HSE06-D3(BJ)//r2SCAN+rVV10 run on clean GaN(0001) surface with gallium adatoms in a (2×2) arrangement, reaction Zn(C2H5)2(g) → ZnC2H5* + C2H5* (dissociative adsorption; ZnC2H5 goes to the Ga rest atom and C2H5 to the Ga adatom) at an adatom and the nearest rest atom (bare Ga and bare Ga), 1.05 nm² cell (remark: not checked against measurements; one fragment hasn't reached its own site; other bonds change too) finished: reaction energy (from the separated reactants to the product) = -2.27 eV
LAK on r2SCAN geometries run on amorphous In-Ga-Zn oxide (In:Ga:Zn = 1:1:4), O atom (bonded to 1 In and 2 Ga; 3.58 Å from the defect) at interstitial H (charge -1; as H on metal; nearest metals Zn at 1.8 Å, Ga at 1.8 Å, Zn at 2.2 Å, Zn at 2.5 Å and Zn at 2.7 Å) (remark: such values missed their lab check; a learned potential made the glass; usually not the lowest form at this charge) finished: quadrupole coupling C_Q of ¹⁷O = 4.65 MHz